Simulation summary

We ran HSE06 hybrid DFT on SrSn2Cl6 in Pnma and found that its calculated band gap is 4.09 eV. We ran r2SCAN meta-GGA on KZn4As3 in R-3m, No. 166 and found that its calculated band gap is 0.34 eV. We ran HSE06 hybrid DFT on WTeO6 in R-3, No. 148 and found that its calculated band gap is 3.47 eV. When NaZnP in F-43m, No. 216 is calculated with HSE06 hybrid DFT, the calculated band gap is 1.56 eV.